Simulation summary

amorphous InGaZnO4 (cooled at 270 K/ps), H atom (neighbours Ga at 1.55 Å (which has 3 O); nearest O at 2.71 and 2.74 Å) at interstitial H (charge -1; as H on metal; nearest metals Ga at 1.6 Å, Zn at 3.0 Å, In at 3.0 Å, Zn at 3.1 Å and Ga at 3.2 Å); HSE06 on r²SCAN geometries (remark: such values missed their lab check, which had only other elements; a learned potential made the glass; usually not the lowest form at this charge; includes a lasting rearrangement of the glass); ²H quadrupole coupling constant C_Q 0.080 MHz; quadrupolar asymmetry 0.04
In2O3 in the amorphous state, H atom (neighbours In at 1.91 Å (which has 5 O), In at 2.06 Å (5 O), In at 2.36 Å (5 O); nearest O at 2.76 and 2.78 Å) at an O vacancy holding one H (charge +1; as H on metal; the missing O was bonded to 4 In; nearest metals In at 1.9 Å, In at 2.2 Å, In at 2.3 Å, In at 2.5 Å and In at 3.7 Å); r²SCAN (remark: such values missed their lab check, which had only other elements; a learned potential made the glass); ²H quadrupole coupling constant C_Q 0.050 MHz; quadrupolar asymmetry 0.22
amorphous phase of In-Ga-Zn-O with 2:1:1 cation stoichiometry, H atom (of a hydroxyl; nearest O at 0.989 and 1.77 Å; its O has Zn at 2.04 Å (which has 4 O), Zn at 2.18 Å (4 O), In at 2.18 Å (6 O)) at interstitial H (charge -1; as a hydroxyl; nearest metals In at 2.5 Å, Zn at 2.5 Å, In at 2.6 Å, In at 2.6 Å and Zn at 2.7 Å); LAK on r²SCAN geometries (remark: such values missed their lab check, which had only other elements; a learned potential made the glass; metals trap two of the electrons, and in HSE06 such forms are almost never as stable as charge +1); ²H quadrupole coupling constant C_Q 0.219 MHz; quadrupolar asymmetry 0.09
amorphous phase of In-Ga-Zn-O with 2:2:1 cation stoichiometry, H atom (neighbours In at 1.81 Å (which has 4 O), Ga at 1.91 Å (4 O); nearest O at 2.42 and 2.56 Å) at interstitial H (charge -1; as H on metal; nearest metals In at 1.8 Å, Ga at 1.9 Å, Zn at 3.3 Å, In at 3.4 Å and In at 3.4 Å); r²SCAN (remark: such values missed their lab check, which had only other elements; a learned potential made the glass; usually not the lowest form at this charge; includes a lasting rearrangement of the glass); ²H quadrupole coupling constant C_Q 0.062 MHz; quadrupolar asymmetry 0.26
amorphous In-Ga-Zn oxide (In:Ga:Zn = 3:1:1), H atom (of a hydroxyl; nearest O at 0.969 and 2.01 Å; its O has Zn at 1.95 Å (which has 4 O), Zn at 2.03 Å (4 O), In at 2.18 Å (5 O)) at interstitial H (charge -1; as a hydroxyl; nearest metals Zn at 2.3 Å, Zn at 2.5 Å, In at 2.5 Å, In at 2.8 Å and Ga at 3.0 Å); HSE06 on r²SCAN geometries (remark: such values missed their lab check, which had only other elements; a learned potential made the glass; metals trap two of the electrons, and in HSE06 such forms are almost never as stable as charge +1; includes a lasting rearrangement of the glass); ²H quadrupole coupling constant C_Q 0.291 MHz; quadrupolar asymmetry 0.02
amorphous InGaO_x (In/Ga = 1/5), H atom (neighbours Ga at 1.61 Å (which has 5 O); nearest O at 2.51 and 2.71 Å) at interstitial H (charge -1; as H on metal; nearest metals Ga at 1.6 Å, Ga at 2.6 Å, Ga at 3.1 Å, Ga at 3.2 Å and Ga at 3.3 Å); HSE06 on r²SCAN geometries (remark: such values missed their lab check, which had only other elements; a learned potential made the glass; usually not the lowest form at this charge); ²H quadrupole coupling constant C_Q 0.062 MHz; quadrupolar asymmetry 0.06
amorphous In-Ga-Zn oxide (In:Ga:Zn = 4:2:3), H atom (of a hydroxyl; nearest O at 0.999 and 1.67 Å; its O has Ga at 1.87 Å (which has 4 O), Zn at 1.96 Å (4 O)) at interstitial H (charge -1; as a hydroxyl; nearest metals Ga at 2.4 Å, Zn at 2.6 Å, Zn at 2.8 Å, In at 2.9 Å and Ga at 3.0 Å); r²SCAN (remark: such values missed their lab check, which had only other elements; a learned potential made the glass; metals trap two of the electrons, and in HSE06 such forms are almost never as stable as charge +1); ²H quadrupole coupling constant C_Q 0.195 MHz; quadrupolar asymmetry 0.09
amorphous phase of In-Ga-Zn-O with 4:1:1 cation stoichiometry, H atom (of a hydroxyl; nearest O at 0.985 and 1.81 Å; its O has In at 2.11 Å (which has 5 O), Zn at 2.12 Å (4 O), Zn at 2.42 Å (5 O)) at interstitial H (charge -1; as a hydroxyl; nearest metals Zn at 2.3 Å, Ga at 2.5 Å, In at 2.5 Å, Zn at 2.7 Å and Ga at 2.8 Å); LAK on r²SCAN geometries (remark: such values missed their lab check, which had only other elements; a learned potential made the glass; it may ionize in a larger cell; metals trap two of the electrons, and in HSE06 such forms are almost never as stable as charge +1); ²H quadrupole coupling constant C_Q 0.227 MHz; quadrupolar asymmetry 0.06
amorphous phase of In-Ga-Zn-O with 1:2:1 cation stoichiometry, H atom (neighbours In at 1.79 Å (which has 5 O), Zn at 2.02 Å (4 O); nearest O at 2.32 and 2.55 Å) at an O vacancy holding two H (charge 0; as two H on metals; the missing O was bonded to 1 In, 2 Ga and 1 Zn; nearest metals Zn at 1.9 Å, Ga at 2.0 Å, In at 2.2 Å, Ga at 3.0 Å and Ga at 3.2 Å); HSE06 on r²SCAN geometries (remark: such values missed their lab check, which had only other elements; a learned potential made the glass; includes a lasting rearrangement of the glass); ²H quadrupole coupling constant C_Q 0.044 MHz; quadrupolar asymmetry 0.28
amorphous InZnO_x (In/Zn = 1/2), H atom (of a hydroxyl; nearest O at 0.969 and 2.71 Å; its O has Zn at 1.99 Å (which has 4 O), Zn at 2.04 Å (4 O), Zn at 2.06 Å (4 O)) at interstitial H (charge -1; as a hydroxyl; nearest metals Zn at 2.5 Å, Zn at 2.5 Å, In at 2.5 Å, Zn at 2.6 Å and Zn at 2.8 Å); r²SCAN (remark: such values missed their lab check, which had only other elements; a learned potential made the glass; metals trap two of the electrons, and in HSE06 such forms are almost never as stable as charge +1); ²H quadrupole coupling constant C_Q 0.292 MHz; quadrupolar asymmetry 0.04
amorphous phase of In-Ga-Zn-O with 5:1:3 cation stoichiometry, H atom (of a hydroxyl; nearest O at 1.002 and 1.57 Å; its O has Zn at 2.01 Å (which has 4 O), In at 2.17 Å (5 O), In at 2.30 Å (6 O)) at interstitial H (charge +1; as a hydroxyl; nearest metals Zn at 2.2 Å, Ga at 2.5 Å, In at 2.7 Å, In at 2.7 Å and In at 2.7 Å); r²SCAN (remark: such values missed their lab check, which had only other elements; a learned potential made the glass; the structure isn't a minimum in HSE06); ²H quadrupole coupling constant C_Q 0.189 MHz; quadrupolar asymmetry 0.03
amorphous GaZnO_x (Ga/Zn = 1/2), H atom (of a hydroxyl; nearest O at 0.989 and 1.73 Å; its O has Ga at 1.88 Å (which has 4 O), Zn at 1.99 Å (4 O)) at interstitial H (charge +1; as a hydroxyl; nearest metals Ga at 2.4 Å, Zn at 2.4 Å, Zn at 2.4 Å, Zn at 2.7 Å and Zn at 2.9 Å); HSE06 on r²SCAN geometries (remark: such values missed their lab check, which had only other elements; a learned potential made the glass; includes a lasting rearrangement of the glass); ²H quadrupole coupling constant C_Q 0.219 MHz; quadrupolar asymmetry 0.10
amorphous In-Ga-Zn oxide (In:Ga:Zn = 2:1:2), H atom (neighbours Ga at 1.71 Å (which has 4 O), In at 2.12 Å (5 O); nearest O at 2.56 and 2.61 Å) at an O vacancy holding one H (charge +1; as H on metal; the missing O was bonded to 3 In and 1 Ga; nearest metals Ga at 1.9 Å, In at 2.2 Å, In at 2.4 Å, In at 2.5 Å and Ga at 3.4 Å); HSE06 on r²SCAN geometries (remark: such values missed their lab check, which had only other elements; a learned potential made the glass); ²H quadrupole coupling constant C_Q 0.044 MHz; quadrupolar asymmetry 0.55
amorphous phase of In-Ga-Zn-O with 1:3:6 cation stoichiometry, H atom (neighbours Ga at 1.65 Å (which has 3 O), Zn at 1.94 Å (3 O); nearest O at 2.65 and 2.81 Å) at an O vacancy holding one H (charge +1; as H on metal; the missing O was bonded to 2 Ga and 2 Zn; nearest metals Ga at 1.9 Å, Zn at 2.1 Å, Zn at 2.5 Å, Ga at 3.0 Å and Zn at 3.1 Å); LAK on r²SCAN geometries (remark: such values missed their lab check, which had only other elements; a learned potential made the glass); ²H quadrupole coupling constant C_Q 0.050 MHz; quadrupolar asymmetry 0.55
amorphous InZnO_x (In/Zn = 1/1), H atom (neighbours Zn at 1.61 Å (which has 3 O), Zn at 1.91 Å (4 O); nearest O at 2.67 and 2.73 Å) at an O vacancy holding two H (charge 0; as two H on metals; the missing O was bonded to 2 In and 1 Zn; nearest metals Zn at 1.9 Å, In at 2.0 Å, In at 2.1 Å, In at 3.1 Å and In at 3.4 Å); LAK on r²SCAN geometries (remark: such values missed their lab check, which had only other elements; a learned potential made the glass; includes a lasting rearrangement of the glass); ²H quadrupole coupling constant C_Q 0.052 MHz; quadrupolar asymmetry 0.52
amorphous phase of In-Ga-Zn-O with 1:1:4 cation stoichiometry, H atom (of a hydroxyl; nearest O at 0.991 and 1.81 Å; its O has Zn at 2.04 Å (which has 5 O), Zn at 2.05 Å (4 O), In at 2.14 Å (5 O)) at interstitial H (charge +1; as a hydroxyl; nearest metals In at 2.5 Å, Zn at 2.5 Å, Zn at 2.5 Å, Zn at 2.7 Å and In at 2.8 Å); HSE06 on r²SCAN geometries (remark: such values missed their lab check, which had only other elements; a learned potential made the glass; includes a lasting rearrangement of the glass); ²H quadrupole coupling constant C_Q 0.217 MHz; quadrupolar asymmetry 0.08